DFT results

Within rev-vdW-DF2//r2SCAN+rVV10, the reaction O-H* + HfCp(OMe)3 → O-Hf(C5H5)(OMe)2* + MeOH (HfCp(OMe)3 = (cyclopentadienyl)trimethoxohafnium) at a full inhibitor layer of butanethiol (bound by BuSH + OH* → C4H9S* + H2O; 3.3 per nm²), less one molecule per cell, on amorphous HfO2 with 6.7 OH per nm² (1.19 nm² cell) (remark: not checked against measurements; one patch of a glass that a learned potential made) is found to have a transition-state energy (relative to the separated reactants) of -0.66 eV, an activation barrier (from the adsorbed state) of 0.59 eV, a shift of the transition-state energy by the inhibitor (inhibited less uninhibited surface, each at its best site) of 0.84 eV, a reaction energy (from the separated reactants to the adsorbed products) of -0.97 eV and a reaction energy (from the separated reactants to the separated products) of -0.49 eV.